According to r2SCAN, cleavage on the (311) plane of Pt in Fm-3m (cut between atomic planes 1.19 Å apart) (remark: a lower, probably false magnetic state was set aside) has a traction at a rigid opening displacement of 1.05 Å of 21.7 GPa, a traction at a rigid opening displacement of 1.4 Å of 16.1 GPa, a traction at a rigid opening displacement of 1.9 Å of 9.55 GPa, a traction at a rigid opening displacement of 2.6 Å of 3.90 GPa and a traction at a rigid opening displacement of 3.6 Å of 0.90 GPa.
At the TASK level, an H-containing Si vacancy near the interface of Si3N4 on (001) Si (depth in Si = 1.2 Å, relative to interface 1) (remark: one site in one model; one charge is only metastable; the same calculation in HSE06 missed its lab check) shows a Fermi energy relative to the Si VBM at which charge states -2 and -3 are equally stable of 2.20 eV.
At the HSE06 on r2SCAN geometries level, an O atom (bonded to 1 In and 2 Ga; 2.74 Å from the defect) at an O vacancy holding one H (charge -1; as H on metal; the missing O was bonded to 1 In and 3 Zn; nearest metals Zn at 2.0 Å, Zn at 2.2 Å, In at 2.2 Å, Zn at 2.4 Å and Zn at 3.2 Å) in amorphous oxide with a metal composition of In:Ga:Zn = 2:1:3 (remark: such values missed their lab check; a learned potential made the glass; it may ionize in a larger cell; metals trap two of the electrons, and in HSE06 such forms are almost never as stable as charge +1) shows a ¹⁷O C_Q of 5.04 MHz.
According to r2SCAN, rock salt GaN with As on 2.08% of the anion sites (stress-free, Ga48N47As cell) (remark: the same calculation in r2SCAN+rVV10 missed its lab check) has an energy relative to the wurtzite-type (B4) structure of 975.0 meV per formula unit.
According to PBEsol, Zr at the Σ5 (310)[001] symmetric tilt grain boundary in fcc Al (one solute atom per 1.01 nm²) (remark: only its sign in r2SCAN was checked against measurements; may depend on the cell's size) has a change in ideal work of separation per segregant atom, Rice-Wang thermodynamic model, segregant remaining at its as-fractured site (negative if embrittling) of 1.17 eV.
At the PBEsol on r2SCAN geometries level, Ru migration by the vacancy mechanism in Ru2Al3 in I4/mmm (self-diffusion, rich limits set by the pure elements or spontaneous vacancies, ignoring other compounds) (remark: the same calculation in r2SCAN missed its lab check; diffusion in real samples may be far faster) shows an activation energy of diffusion with equilibrium vacancies, Ru-rich of 5.50 eV and an activation energy of diffusion with equilibrium vacancies, Al-rich of 3.83 eV.
According to HSE06 on r2SCAN geometries, an O atom (bonded to 2 In, 1 Ga and 1 Zn; 2.82 Å from the defect) at an O vacancy (charge 0; the missing O was bonded to 1 Ga and 3 Zn; nearest metals Zn at 1.2 Å, Ga at 1.9 Å, Zn at 2.3 Å, Zn at 2.6 Å and Zn at 3.6 Å) in amorphous oxide with a metal composition of In:Ga:Zn = 2:1:2 (remark: such values missed their lab check; a learned potential made the glass; the sign means little, as η is near 1) has a ¹⁷O C_Q of 1.99 MHz.
According to optB86b-vdW on r2SCAN geometries, the point defect Cd_{Ti} in TiSi2 in Fddd (remark: not checked against measurements) has a solution energy of Cd relative to bulk Cd and bulk Ti of 3.99 eV.
According to r2SCAN+rVV10, Cd adatom on a free-standing 1T-ZrS2 monolayer with a nearest-neighbour S divacancy across the layer, one vacancy in the top and one in the bottom face (remark: this method missed its lab check; the empty opening is metastable) has a binding energy at the most stable site, relative to the free atom (positive = bound) of 1.11 eV, a transition-state energy for penetration relative to the free atom of 0.52 eV, an energy at the most stable site relative to bulk Cd of 0.22 eV, a formation energy of the pass-through transition state, referenced to bulk Cd of 1.84 eV, a ΔE at the most stable site, relative to an adatom on the defect-free sheet of -0.81 eV and a ΔETS for passing through the sheet (ref. adatom on pristine sheet) of 0.82 eV.
At the ωB97M-V/C-PCM//B3LYP-D4 level, the aqueous cleavage of the Si-N bond of Si(SiH3)3-NHSiH3 (a cluster model of silicon-rich nitride) by water (extra explicit H2O: 3, medium: pure water, mechanism: direct with no adduct, not the lowest path found) (remark: this method missed its lab check; ωB97M-V's Si-N barriers are far below those from measured etch rates) shows a free energy of activation ΔG_act (25 °C, max. rise from reactants or any prior minimum) of 113.5 kJ mol⁻¹.
According to r2SCAN on r2SCAN+rVV10 geometries, reacted SF4 (split into F3S (on Ge) and F (on Si)) on Si0.5Ge0.5(100)-2×1 with 1 ML of H (one on every dimer atom) (surface coverage 0.82 nm⁻²) (remark: one random arrangement of the alloy; other products may be lower) has a change in vacuum level on adsorption (after minus before) of 0.57 eV.
According to r2SCAN + Landauer transport, Ti_Si substitutional defect at the Σ5 (310)/[001] symmetric tilt GB in fluorite CoSi2 (1.12 at/nm² of solute) (remark: this method missed its lab check on pure metals' clean boundaries; a lower structure may exist; may not be converged) has a solute-induced increase in specific grain boundary resistance of 0.23 fΩ m², a specific resistance of 2.58 fΩ m², a R̄ of 67.2 % and a Landauer conductance divided by cross-sectional area of 0.2607 ×10¹⁵ S/m².
According to ωB97M-V//ωB97X-D3(BJ), gaseous SeMePh (name: methyl(phenyl)selenium) (remark: the ion is at best metastable) has a Se 4p character of the excess-electron orbital in the fragmented anion of 80 %, a C 2p character of the excess-electron orbital in the fragmented anion of 19 % and an RMS orbital radius r_rms of the additional electron in the fragmented negative ion of 2.1 Å.
At the HSE06 on r2SCAN geometries level, an O atom (bonded to 1 Ga and 2 Zn; 3.87 Å from the defect) at interstitial H (charge -1; as a hydroxyl; nearest metals Ga at 2.3 Å, Zn at 2.5 Å, In at 2.6 Å, In at 2.8 Å and Zn at 2.8 Å) in amorphous oxide with a metal composition of In:Ga:Zn = 3:1:2 (remark: such values missed their lab check; a learned potential made the glass; it may ionize in a larger cell; metals trap two of the electrons, and in HSE06 such forms are almost never as stable as charge +1) shows a ¹⁷O C_Q of 4.24 MHz.
At the r2SCAN ΔSCF on r2SCAN+rVV10 geometries level, a Mo atom (bonded to 6 F, and to 2 O of the surface) of intact adsorbed MoF6 on hydroxyl-covered m-HfO2(-111) with terminal OH at 2.3/nm², bridging OH at 2.3/nm² and H2O at 2.3/nm² (surface coverage 0.76 nm⁻²) (remark: its lab check passed, but had no case like this; its calibration, in a metal, may not carry over; a bond of the surface opens; less sure, as electrons probably drifted into a level that the hole pulls down; functionals disagree widely; less sure for a transition metal in a compound) shows a Mo 3d5/2 BE (vs. E_vac of the adsorbate-free surface, one-point calibration to experiment) of 239.44 eV.
At the ωB97X-D3(BJ) level, the product adduct in the gas-phase ligand-exchange reaction of WOF4 with TiCl4 to give WOClF3 and TiCl3F (singlet spin state) shows a Ti-F bond distance (bond that forms during the reaction) of 1.85 Å and a Mayer bond order of the new Ti–F bond made by the reaction of 0.64.